DFT results

DD-PBE0 on HSE06 geometries run on wurtzite gallium nitride, fluorine–zinc defect pair (F_i–Zn_Ga), charge -1, spin 1/2, about Cs symmetry, nucleus: Ga with 4 N at 1.89 to 1.96 Å, 1.89 Å from the atom with the most spin (remark: the isotropic part lacks core polarization) finished: A_iso(⁶⁹Ga) = -97.8 MHz, anisotropic part (A∥ − a_iso)/2 of the ⁶⁹Ga hyperfine interaction = 2.58 MHz